compound; symmetry; theory; elastic constant C44 [GPa]; Drude plasma energy (mean over directions) [eV]; resistivity times mean free path, ρλ (mean over directions) [10⁻¹⁶ Ω m²]; Poisson's ratio (Hill average); longitudinal speed of sound in a polycrystal [km/s]; transverse speed of sound in a polycrystal [km/s]
LiIrAl2 intermetallic; Fm-3m, no. 225; PBEsol; 111.3; 7.076; 8.449; 0.299; 5.499; 2.946